{"compound": "trigonal ordered Sn0.25Ge0.75", "space_group": "P3m1", "system": "under +3% shear between [1-100] and [0001]", "method": "rev-vdW-DF2", "computed bandgap [eV]": 0.0}